Calculations on Sn2Ge3Se5 (Immm) (+3% biaxial strain in the (001) plane, other dimensions held) with r2SCAN yield an average nearest-neighbor distance of 2.892 Å, a shortest Ge nearest-neighbour distance of 2.862 Å and a maximum distance from Ge to its first-shell neighbors of 2.986 Å. Calculations on GaBP$_{2}$ (P3m1, no. 156) ((11$\bar{2}$0) biaxial strain, ε = -0.8%) with evGW0@r2SCAN yield a computed band gap of 0.8 eV. With LDA, we obtain for InZrN$_{2}$ (R$\bar{3}$m, no. 166) a density of states N(E) averaged over approximately E$_{F}$ ± 0.4 eV of 0.362 states/eV per atom. With r2SCAN, we obtain for La$_{4}$SbP$_{2}$Te (P2/m, no. 10) a theoretical density of 5.785 g/cm^3, an average nearest-neighbor distance of 3.086 Å, a cell parameter a of 7.653 Å, a b-axis length of 4.419 Å, a lattice parameter c of 7.787 Å and a conventional unit cell angle β of 109.1 °.